Computed values

WC predicts that monoclinic Ge₅Se₇ [C2/m] (under uniaxial strain of +3% in the [100] direction, other dimensions fixed) (remark: doubtful) has a mean density of states in a window of roughly ±0.4 eV centred on EF of 0.297 states/eV per atom.
hybrid DFT (HSE06) gives tetragonal cesium thallium ruthenium bromide CsTlRuBr₆ [P4/nmm] a net spin moment of 0.22 Bohr magnetons per atom.
DFT (PBEsol) gives rhombohedral hafnium zirconium tantalum sulfide HfZrTaS₆ [R3] (same cell size and shape as HfZrTaSe₆) a calculated band-gap energy of 0.00 eV.
DFT (PBEsol) gives orthorhombic ordered YCo₂Si₀.₅Ge₀.₅ [Amm2] (spins antiparallel between neighbouring (100) planes) a V/N of 15.2 Å3/atom.
DFT (r2SCAN) predicts that orthorhombic YPdGeSi [Cmcm] has a V/N of 18.7 Å3/atom.
hybrid DFT (HSE06) predicts that trigonal mercury magnesium sulfide HgMg₂S₃ [P3m1] (same cell size and shape as PbMg₂S₃) has a calculated minimum vertical band gap of 1.630 eV.
DFT (PBEsol) predicts that tetragonal vanadium nickel silicide VNi₆Si [P4/mmm] (uniaxially strained by -1.6% along [100]) has a mean density of states in a window of roughly ±0.2 eV centred on EF of 0.765 states/eV per atom, a strain energy of 1.763 meV/atom and a stress along the uniaxial loading direction (positive for tension) of -3.215 GPa.
PET-OMAD-S (machine-learned potential) predicts that rhombohedral lanthanum indium zirconium telluride La₃In₃ZrTe₈ [R3̄m] (same cell size and shape as Y₃In₃ZrTe₈) has a K0 of 30 GPa.